At the DFT (r2SCAN) level, a (101̄0) slab of PtTe₂Ti₆ [P6̄2m] (12.5 Å film) shows a density of states N(E) averaged over approximately EF ± 0.2 eV of 1.113 states/eV per atom.

According to DFT (r2SCAN), a (101̄1) slab of NiSiTa [R3̄m] (13.2 Å film) has a density of states N(E) averaged over approximately EF ± 0.2 eV of 0.697 states/eV per atom.

According to DFT (r2SCAN), Ca3IrIn3Ge2 [P-62m] has a density of states N(E) averaged over approximately EF ± 0.2 eV of 0.603 states/eV per atom.

According to vdW-DF2, a (100) slab of Cu₄HfZn₄ [I4/mmm] (16.8 Å film) has a density of states N(E) averaged over approximately EF ± 0.2 eV of 0.380 states/eV per atom.

At the TM level, a (110) slab of AuCaPtSr [F4̄3m] (5.1 Å film) (remark: doubtful) shows a density of states N(E) averaged over approximately EF ± 0.2 eV of 0.436 states/eV per atom.

At the r2SCAN+rVV10 level, the (100) surface of CrPtNi3 [C2/m] (19.0 Å film) shows a density of states N(E) averaged over approximately EF ± 0.2 eV of 1.397 states/eV per atom.

According to SG4, the (100) surface of V5Ge [Cmmm] (10.3 Å film) has a density of states N(E) averaged over approximately EF ± 0.2 eV of 1.105 states/eV per atom.

At the DFT (r2SCAN) level, the (100) surface of TiSiSb [P4/nmm] (9.0 Å film) (remark: doubtful: the k-mesh, or the interpolation on it, may be too coarse) shows a density of states N(E) averaged over approximately EF ± 0.2 eV of 0.669 states/eV per atom.